Simulation summary

Crystal	Symmetry	System	measured	Functional	Theoretical widest gap near the Fermi level [eV]	Theoretical gap between filled and empty levels [eV]
ordered Ga0.25Al0.75As	R3m, rhombohedral	neutral missing Ga atom (V_Ga) (site 2 of 2), 48-atom cell	undoped Ga0.25Al0.75As (alloy, F-43m): band gap = 2.0 eV (300 K, indirect, Schottky barrier photoresponse)	hybrid DFT (HSE06)	0.786	0.000